Calculated properties

At the r2SCAN level, antipolar orthorhombic ZrO<sub>2</sub> (space group Pbca) in which aluminum and gadolinium substitute for 6.25% and 6.25% of the cations, respectively, and 3.12% of the oxygen sites are left empty to compensate (stress-free, one quasi-random Zr28Al2Gd2O62 cell) (remark: not checked against measurements) shows a pseudocubic short-axis length of 5.075 Å, a middle pseudocubic lattice parameter of 5.104 Å and a pseudocubic long-axis length of 5.238 Å.

At the PBEsol level, P21/c monoclinic HfO<sub>2</sub> with cation-site Al (6.25%) and anion-site F (3.12%) (stress-free, one quasi-random Hf30Al2O62F2 cell) (remark: not checked against measurements) shows a total energy difference with respect to the polar Pca2_1 polymorph of -59.7 meV per formula unit.

According to rev-vdW-DF2//r2SCAN+rVV10, the etch reaction HfF4(s) + NH3(g) → HfF4(NH3)(g) of bulk HfF4 (space group C2/c) (remark: only r2SCAN+rVV10 has a lab check's verdict) has a ΔE<sub>rxn</sub> per atom removed (overall reaction) of 0.99 eV.

According to r2SCAN+rVV10, tetragonal (P42/nmc) ZrO2 with Y on 6.25% of the cation sites, Ti on 3.12% of the cation sites and compensating vacancies on 1.56% of the O sites (stress-free, one quasi-random Zr29Y2TiO63 cell) has a theoretical density of 5.989 g/cm³ and an effective polar optical phonon frequency of 239 cm-1.